DFT results

| Compound | Symmetry | Method | Remark | Magnetic moment [μB/atom] |
|---|---|---|---|---|
| CrTaO₄ (chromium tantalate) | P2/m | r²SCAN+U | the magnetic order is undecided | 0.17 |
| Pb2NiWO6 | Pnma | r²SCAN+U | - | 0.00 |
| ordered K₀.₅Na₀.₅NbO₂F₂ | Pnma | r²SCANh | - | 0.00 |
| MnTe (manganese telluride) | F4̄3m | r2SCAN | - | 0.00 |